Formula & Symmetry & System & Theory & Electron mobility (directional average, 300 K) [cm²/(V s)] & μ$_n$ (∥ strain plane, avg., 300 K) [cm²/(V s)] & μ$_n$ (300 K, normal to strain plane) [cm²/(V s)] & Directionally averaged hole mobility at room temperature [cm²/(V s)] & μ$_h$ (strain-plane average, 300 K) [cm²/(V s)] & Hole mobility perpendicular to the strained plane at room temperature [cm²/(V s)] \\
\hline
tetragonal silver aluminum diselenide & P$\bar{4}$m2 & (001)-plane biaxial strain: +2.4% & PBEsol on HSE06 bands+SOC & 611.2 & 623.2 & 587.1 & 45.51 & 44.32 & 47.88 \\